Simulation summary

1. aqueous oxidation of the Ge-Ge bond of Ge(OGeH3)3-GeH3 (a cluster model of germanium under its native oxide) by HO2⁻, 3 additional explicit water molecules, 1 M etchant, stepwise oxidation: ωB97M-V/C-PCM//B3LYP-D4 (remark: this method missed its lab check) Gibbs energy of the reactant complex relative to the separated reactants (25 °C) 24.0 kJ/mol, Gibbs energy of the first transition state relative to the separated reactants (Ge-O forms, 25 °C) 19.7 kJ/mol, Gibbs energy of the intermediate relative to the separated reactants (adduct, 25 °C) -6.4 kJ/mol, Gibbs energy of the product complex relative to the separated reactants (25 °C) -362.8 kJ/mol
2. HCHO* dissociation to CH2* and O* on Ru(0001) with 1.9 preadsorbed methylcyclopentadienyl groups per nm², supercell area of 1.59 nm²: r2SCAN+rVV10//rev-vdW-DF2 (remark: the same calculation in rev-vdW-DF2 missed its lab check on clean surfaces' barriers; any barrier to entering the layer is left out) energy of the transition state relative to the gas-phase reactant -0.75 eV